Calculations on a neutral titanium vacancy (site 3 of 3) in Ti3Ta2Nb2Ru7 in Pm (28-site supercell) with TM yield a DOS within ~0.4 eV of EF of 0.656 states/eV per atom. With DFT (PBEsol), we obtain for Sc2AgGa in P4/mmm an E_f of -0.49 eV/atom. Calculations on a neutral aluminum vacancy in In2AlN3 in P63mc (48-site supercell) with r2SCAN meta-GGA yield an average outward movement of the atoms coordinating the defect site of 0.353 angstrom and a maximum host-atom displacement of 0.353 angstrom. With HSE06 hybrid DFT, we obtain for Heusler alloy TiRu2Ge (110) (slab thickness = 8.5 Å) (remark: doubtful: it includes the strain energy of another functional's geometry) a specific surface energy of 2.69 J m⁻². Calculations on lithium replacing copper in NiCuAl2 in Fm-3m (sublattice concentration 1/8) with r2SCAN+SOC yield a DOS within ~0.4 eV of EF of 0.223 states/eV per atom. With DFT (PBEsol), we obtain for a film with its surfaces parallel to the (100) planes of BaAu2InSn (ca. 9 Å thick, outermost gold exchanged for palladium) a work function φ of 3.71 eV. With HSE06 hybrid DFT, we obtain for Y3Pt2Ni (001) in P21/m (slab thickness = 10.5 Å) a work function φ of 2.49 eV. Calculations on Rh3NiGa2 in P4/mmm with HSE06 hybrid DFT yield a calculated band gap of 0.00 eV. Calculations on a neutral palladium vacancy (site 1 of 4) in La3Pd8Cu in Cm (36-site supercell) with r2SCAN meta-GGA yield a DOS within ~0.4 eV of EF of 0.406 states/eV per atom. With HSE06 hybrid DFT, we obtain for titanium replacing scandium in a sheet of ScSe2 (sublattice concentration 1/12) an electron affinity (EA) of 4.80 eV. With DFT (PBEsol), we obtain for phosphorus replacing selenium in CuAl2Se4 in P-42m (sublattice concentration 1/16) (remark: doubtful: a reported test of magnetic order or of stability may not show what is said of it) a ΔE_sub of 1.21 eV. With r2SCAN meta-GGA, we obtain for Al substituting for Pt in RhPtCu2 in Cm (1 in 9) an a-axis length of 4.626 angstrom, a b of 2.671 angstrom, a lattice parameter c of 8.687 angstrom, a ⟨dNN⟩ (dopant site, 12-fold coordination) of 2.646 angstrom and a volume change per atom of -0.481 %. With MACE-MPA-0 (machine-learned potential), we obtain for LiCdPSe4 in I-4 an elastic tensor component C44 of 8.94 GPa, a Hill-averaged Poisson ratio of 0.332, a speed of sound (longitudinal, polycrystalline) of 2.738 km s⁻¹, a speed of sound (shear waves, polycrystal) of 1.372 km s⁻¹ and a Debye characteristic temperature from elastic data of 150.2 K. Calculations on a neutral gallium-on-gold antisite defect (site 2 of 4) in Au4Ga3Sn3 in P3m1 (40-site supercell) with HSE06 hybrid DFT yield a DOS within ~0.4 eV of EF of 0.290 states/eV per atom. With r2SCAN meta-GGA, we obtain for Hf2Ta2CN3 (11-20) in P-3m1 (slab thickness = 6.1 Å) an average nearest-neighbour interatomic distance of 2.099 angstrom, a distance between the top and bottom atomic planes of the slab of 4.545 angstrom and a separation of the closest pair of atoms of 2.006 angstrom. Calculations on the (001) surface of SrPd4Si2 in P42/mnm (9.4 Å film) with r2SCAN meta-GGA (remark: doubtful) yield a DOS within ~0.2 eV of EF of 0.602 states/eV per atom.